Calculated properties

## LiAg3HfSe4 (P-43m)
r²SCAN results
atomic volume: 26.4 Å3/atom

## Ga$_{3}$TlO$_{4}$Cl$_{4}$ (Fmm2, orthorhombic)
r2SCAN+D4 results
atomic volume: 17.3 Å3/atom

## BeGaAlTe4 (I-4), -0.8% biaxial strain in the (001) plane
HSE06 results
unit-cell edge length a: 5.806 Å
unit cell dimension c: 11.86 Å
calculated density: 5.119 g/cm3
⟨d$_{NN}$⟩: 2.510 Å
shortest bond length from Te to its first coordination sphere: 2.461 Å
maximum first-shell bond length around tellurium: 2.633 Å

## BiSn$_{6}$Au$_{3}$Sb$_{2}$ (C2/m, monoclinic), uniaxial strain ε = -1.5% along [001]
r²SCAN results
atomic volume: 26.0 Å3/atom

## TaTiPd4Zn2 (Cmmm)
HSE06 results
computed band-gap energy: 0.00 eV

## Mg3BN3 (P63/mmc), +3% uniaxial strain along [1-100], other dimensions held
mBEEF results
computed direct band gap: 1.910 eV

## AlRh$_{6}$Mo (P4/mmm, tetragonal)
r²SCAN results
atomic volume: 13.8 Å3/atom

## Ti2PdNi3Al2 (P-4m2)
PET-OMat-S (machine-learned potential) results
atomic volume: 13.4 Å3/atom

## Ti$_{2}$HfZr$_{3}$Ge$_{2}$Si (Amm2, orthorhombic)
LDA results
remark: doubtful: it includes the strain energy of another functional's geometry
energy relative to the composition-weighted average of Zr$_{3}$Ti$_{3}$Ge$_{2}$Si and Zr$_{3}$Hf$_{3}$Ge$_{2}$Si in their P$\bar{6}$2m forms: 6.781 meV per atom

## MgVSi (P4/nmm), at 4 GPa
r²SCAN results
computed band-gap energy: 0.00 eV

## GaAl2As3 (Immm)
PBEsol results
enthalpy of formation: -0.17 eV atom⁻¹

## MoTi$_{2}$C$_{2}$Si (P3m1, trigonal)
PBEsol results
computed band-gap energy: 0.00 eV

## Zn$_{2}$Si$_{2}$P$_{3}$As (C2, monoclinic)
HSE06 results
atomic volume: 19.7 Å3/atom

## TiSc$_{2}$O (P6$_{3}$/mmc, hexagonal), using the Sc$_{2}$ZrO cell parameters
PBEsol results
⟨d$_{NN}$⟩: 2.481 Å
average distance from the Ti site to its 12 nearest neighbors: 3.150 Å

## LiAu$_{4}$ (I4/mmm, tetragonal)
PBEsol results
product of resistivity and electron mean free path along the c direction: 14.66 10⁻¹⁶ Ω m²

## ZnHgMgS$_{3}$ (Imm2, orthorhombic)
r2SCAN+D3(BJ)-ATM results
enthalpy of formation: -0.98 eV atom⁻¹

## VCu$_{3}$S$_{3}$Se (R3m, rhombohedral), +1.5% strain along [11$\bar{2}$0], no Poisson relaxation
PBEsol results
energy difference ΔE with respect to the unstrained lattice: 1.078 meV per atom
applied uniaxial stress (σ > 0 for tension): 1.183 GPa

## Ga$_{2}$In$_{4}$P$_{3}$As$_{3}$ (P3m1, trigonal), at a pressure of 4 GPa
PBE0 results
computed band-gap energy: 1.74 eV

## LiZrCu4 (F-43m)
BLYP results
atomic volume: 14.7 Å3/atom

## Ag$_{2}$ScSi$_{2}$ (I4/mmm, tetragonal)
HSE06 results
enthalpy of formation: -0.25 eV atom⁻¹

## CuAgLaSr (F$\bar{4}$3m, cubic), using the CaLaAgCu cell parameters
MGGAC results
electronic DOS in a window of about ±0.2 eV centered on the Fermi energy: 0.707 states/eV per atom
mean Fermi speed: 4.350 10⁵ m/s

## Al$_{4}$NPAs$_{2}$ (P$\bar{4}$2m, tetragonal), biaxially strained by +2% in the (001) plane, cell otherwise fixed
HSE06 results
lowest ω$_{opt}$(Γ) (< 0 if imaginary): 121.6 cm⁻¹

## Al$_{2}$Ag$_{2}$Mg (C2/m, monoclinic), under biaxial strain of +1.2% in the (001) plane
LDA results
electronic DOS in a window of about ±0.2 eV centered on the Fermi energy: 0.247 states/eV per atom
half-trace of the in-plane stress tensor (compression negative): 1.017 GPa

## Al$_{2}$CuCoPt (Cm, monoclinic)
PBEsol results
electronic DOS in a window of about ±0.4 eV centered on the Fermi energy: 0.669 states/eV per atom
maximum zone-centre vibrational frequency of the computational cell: 407.0 cm⁻¹